Simulation summary

When tetragonal HfO₂ (P4₂/nmc) is calculated with PBE+D3(BJ), the relative energy E_rel (reference: P21/c structure) is 44.95 meV/atom.